Computed values

Within DFT (PBEsol), rhombohedral AlBaSrZn in R3m, rhombohedral is found to have an electron-phonon resistivity at 300 K of 123 uOhm cm.
In experiments on unstrained W (Im-3m), the resistivity is 5.5 μΩ cm (293 K). W (wolfram) (+0.75% uniaxial strain along [110]) was studied in DFT (r2SCAN), where its electron-phonon resistivity at 300 K equals 5 uOhm cm.